Simulation summary

1. In4Ga4SSe7 (space group P3m1, trigonal), +1.5% (0001) biaxial strain, out-of-plane dimension fixed: PBEsol+D3 (remark: doubtful: the gap is so narrow that the bands may be inverted) electron band mass 0.09 mₑ
2. LuSe (space group P63mc, hexagonal): DFT-PBE density of states at the Fermi level 1.424 states/eV per atom, ⟨vF⟩ 2.516 10⁵ m/s